Simulation summary

1. amorphous InGaZnO4 of low density (4.75 g/cm³), 24 In atoms, defect-free, quenched sample 7: HSE06 on r2SCAN geometries (remark: such values missed their lab check, which had only other elements; a learned potential made the glass) mean size of the quadrupole coupling C_Q of ¹¹⁵In (over all) 244 MHz, mean size of the quadrupole coupling C_Q of ¹¹⁵In (over the 17 bonded to 5 O) 242 MHz, mean size of the quadrupole coupling C_Q of ¹¹⁵In (over the 5 bonded to 6 O) 195 MHz